First-principles data

MnPdSeS3 [Cm, monoclinic], +1.6% strain along [010], no Poisson relaxation by SCAN+rVV10 => largest spin moment on one atom 3.149 μB, energy relative to the unstrained cell 1.955 meV/atom, uniaxial stress, positive in tension 2.073 GPa
OsSe2Br12 [C2/m] by HSE12s => largest spin moment on one atom 1.505 μB